Calculated properties

When Al on Zr's site next to Al on Zr's site in HfZrO4 (Pc) (polar orthorhombic phase, Hf and Zr in alternate (001) planes, charge -1, spin 1/2, about C1 symmetry, nucleus: O with 1 Al at 2.04 Å, 1 Zr at 2.04 Å, 1 Hf at 2.14 Å and 1 O at 2.24 Å, 2.24 Å from the atom with the most spin) is calculated with PBEsol on HSE06 geometries (remark: this charge is never the stable one), the ¹⁷O hyperfine coupling (A_xx + A_yy + A_zz)/3 is -46.9 MHz, the uniaxial hyperfine constant b of the oxygen-17 nucleus (A∥ = a + 2b) is -40.5 MHz, the C_Q(¹⁷O) is -3.25 MHz and the Voronoi atomic spin population ρ is 0.257 electrons. We ran HSE06 hybrid DFT on cadmium incorporated on the titanium sublattice in tetragonal TiSrO₃ (charge -1, spin 1/2, about C1 symmetry, nucleus: O with 2 Ti at 2.02 to 2.09 Å, 1 O at 2.24 Å and 2 Sr at 2.64 to 2.80 Å, with the most spin) (remark: this charge is never the stable one; some of the distortion may be the host's own) and found that its ¹⁷O hyperfine coupling (A_xx + A_yy + A_zz)/3 is -57.9 MHz, its uniaxial hyperfine constant b of the oxygen-17 nucleus (A∥ = a + 2b) is -78.8 MHz, its C_Q(¹⁷O) is -7.91 MHz, its quadrupolar asymmetry parameter η_Q is 0.32, its Voronoi atomic spin population ρ is 0.499 electrons and its site-projected net spin of s character (PAW sphere) is 0.011 electrons. We ran DD-PBE0 on HSE06 geometries on lithium incorporated on the gallium sublattice paired with iron incorporated on the gallium sublattice in beta-Ga₂O₃ (C2/m) (charge 0, spin 5/2, on the Ga site with 4 O at a mean 1.84 Å and the Ga site with 6 O at a mean 2.00 Å, about C1 symmetry, nucleus: O with 1 Li at 2.00 Å and 2 Ga at 2.01 to 2.02 Å, 4.3 Å from the atom with the most spin) and found that its ¹⁷O hyperfine coupling (A_xx + A_yy + A_zz)/3 is -9.96 MHz, its uniaxial hyperfine constant b of the oxygen-17 nucleus (A∥ = a + 2b) is -27.2 MHz, its C_Q(¹⁷O) is -14.9 MHz and its Voronoi atomic spin population ρ is 0.930 electrons. When nitrogen incorporated on the oxygen sublattice paired with magnesium incorporated on the aluminum sublattice in theta-Al₂O₃ (charge +1, spin 1/2, on the O site with 3 Al at a mean 1.83 Å and the Al site with 6 O at a mean 1.93 Å, about C1 symmetry, nucleus: O with 1 N at 1.38 Å and 2 Al at 1.86 to 2.23 Å, 1.38 Å from the atom with the most spin) is calculated with PBEsol on HSE06 geometries, the ¹⁷O hyperfine coupling (A_xx + A_yy + A_zz)/3 is -10.5 MHz, the uniaxial hyperfine constant b of the oxygen-17 nucleus (A∥ = a + 2b) is -37.2 MHz, the C_Q(¹⁷O) is -10.9 MHz and the Voronoi atomic spin population ρ is 0.214 electrons. When Be on Si's site in alpha-quartz SiO2 (P3221) (charge -1, spin 1/2, about C1 symmetry, nucleus: O with 2 Si at 1.61 to 1.62 Å, 2.66 Å from the atom with the most spin) is calculated with HSE06 hybrid DFT, the ¹⁷O hyperfine coupling (A_xx + A_yy + A_zz)/3 is -7.76 MHz, the uniaxial hyperfine constant b of the oxygen-17 nucleus (A∥ = a + 2b) is -2.02 MHz, the C_Q(¹⁷O) is -5.56 MHz, the quadrupolar asymmetry parameter η_Q is 0.21, the Voronoi atomic spin population ρ is 0.011 electrons and the site-projected net spin of s character (PAW sphere) is 0.001 electrons. We ran PBEsol on HSE06 geometries on a vacancy on the oxygen sublattice paired with scandium incorporated on the zirconium sublattice in monoclinic ZrO₂ (charge 0, spin 1/2, on the O site with 3 Zr at a mean 2.09 Å, about C1 symmetry, nucleus: O with 4 Zr at 2.11 to 2.28 Å, 4.97 Å from the atom with the most spin) and found that its ¹⁷O hyperfine coupling (A_xx + A_yy + A_zz)/3 is -5.93 MHz, its uniaxial hyperfine constant b of the oxygen-17 nucleus (A∥ = a + 2b) is -1.25 MHz and its Voronoi atomic spin population ρ is 0.010 electrons. When Lu on Hf's site next to Nb on Hf's site in monoclinic HfO2 (P21/c) (charge -1, spin 1/2, about C1 symmetry, nucleus: O with 3 Hf at 2.11 to 2.27 Å and 1 Nb at 2.21 Å, 2.21 Å from the atom with the most spin) is calculated with DD-PBE0 on HSE06 geometries, the ¹⁷O hyperfine coupling (A_xx + A_yy + A_zz)/3 is 0.54 MHz, the uniaxial hyperfine constant b of the oxygen-17 nucleus (A∥ = a + 2b) is -3.28 MHz, the C_Q(¹⁷O) is 1.10 MHz and the Voronoi atomic spin population ρ is 0.029 electrons. We ran r²SCAN on HSE06 geometries on F on O's site next to a vacancy of Mg in MgO (Fm-3m) (charge +2, spin 3/2, about C2v symmetry, nucleus: O with 6 Mg at 2.08 to 2.14 Å, 2.93 Å from the atom with the most spin, mean of 4 alike) (remark: HSE06, which gave the structure, may spread the hole too far; in a test radical the isotropic part was over 25% off the all-electron value) and found that its ¹⁷O hyperfine coupling (A_xx + A_yy + A_zz)/3 is -1.39 MHz and its uniaxial hyperfine constant b of the oxygen-17 nucleus (A∥ = a + 2b) is -2.14 MHz. When zinc incorporated on the titanium sublattice in rutile TiO₂ (P4₂/mnm) (charge -1, spin 1/2, about Cs symmetry, nucleus: O with 3 Ti at 1.91 to 2.04 Å, 2.77 Å from the atom with the most spin, mean of 2 alike) is calculated with PBEsol on HSE06 geometries (remark: this charge is never the stable one), the ¹⁷O hyperfine coupling (A_xx + A_yy + A_zz)/3 is -2.23 MHz, the uniaxial hyperfine constant b of the oxygen-17 nucleus (A∥ = a + 2b) is -5.05 MHz, the C_Q(¹⁷O) is 1.13 MHz and the Voronoi atomic spin population ρ is 0.031 electrons. When gallium incorporated on the germanium sublattice paired with aluminum incorporated on the germanium sublattice in rutile GeO₂ (P4₂/mnm) (charge -1, spin 1/2, about Cs symmetry, nucleus: O with 2 Ge at 1.86 to 1.88 Å and 1 Al at 1.88 Å, 2.6 Å from the atom with the most spin, mean of 2 alike) is calculated with HSE06 hybrid DFT, the ¹⁷O hyperfine coupling (A_xx + A_yy + A_zz)/3 is -4.23 MHz, the uniaxial hyperfine constant b of the oxygen-17 nucleus (A∥ = a + 2b) is -5.62 MHz, the C_Q(¹⁷O) is 6.26 MHz, the quadrupolar asymmetry parameter η_Q is 0.76, the Voronoi atomic spin population ρ is 0.029 electrons and the site-projected net spin of s character (PAW sphere) is 0.001 electrons. We ran r²SCAN on HSE06 geometries on copper incorporated on the lanthanum sublattice in A-type La₂O₃ (charge -1, spin 1/2, about Cs symmetry, nucleus: O with 1 Cu at 1.93 Å and 3 La at 2.37 to 2.49 Å, 1.93 Å from the atom with the most spin, mean of 2 alike) (remark: in a test radical the isotropic part was over 25% off the all-electron value) and found that its ¹⁷O hyperfine coupling (A_xx + A_yy + A_zz)/3 is -33.7 MHz and its uniaxial hyperfine constant b of the oxygen-17 nucleus (A∥ = a + 2b) is -13.7 MHz. When indium incorporated on the zinc sublattice paired with copper incorporated on the zinc sublattice in ZnO (charge +1, spin 1/2, about C1 symmetry, nucleus: O with 1 Cu at 1.91 Å and 3 Zn at 1.95 to 2.01 Å, 1.91 Å from the atom with the most spin) is calculated with PBEsol on HSE06 geometries, the ¹⁷O hyperfine coupling (A_xx + A_yy + A_zz)/3 is -11.8 MHz, the uniaxial hyperfine constant b of the oxygen-17 nucleus (A∥ = a + 2b) is -15.6 MHz and the Voronoi atomic spin population ρ is 0.095 electrons. When phosphorus incorporated on the silicon sublattice paired with lanthanum incorporated on the hafnium sublattice in hafnon (HfSiO₄) (charge -1, spin 1/2, about C1 symmetry, nucleus: O with 1 P at 1.61 Å and 2 Hf at 2.18 to 2.30 Å, 1.61 Å from the atom with the most spin) is calculated with PBEsol on HSE06 geometries (remark: this charge is never the stable one), the ¹⁷O hyperfine coupling (A_xx + A_yy + A_zz)/3 is -36.2 MHz, the uniaxial hyperfine constant b of the oxygen-17 nucleus (A∥ = a + 2b) is -6.33 MHz, the C_Q(¹⁷O) is -5.37 MHz and the Voronoi atomic spin population ρ is 0.045 electrons. We ran PBEsol on HSE06 geometries on an oxygen interstitial paired with an oxygen interstitial in cubic Y₂O₃ (Ia3̄) (charge -1, spin 1/2, about C1 symmetry, nucleus: O with 1 O at 2.22 Å and 4 Y at 2.26 to 2.39 Å, part of the defect and with the most spin) (remark: this charge is never the stable one) and found that its ¹⁷O hyperfine coupling (A_xx + A_yy + A_zz)/3 is -42.9 MHz, its uniaxial hyperfine constant b of the oxygen-17 nucleus (A∥ = a + 2b) is -73.1 MHz, its C_Q(¹⁷O) is -8.64 MHz and its Voronoi atomic spin population ρ is 0.479 electrons.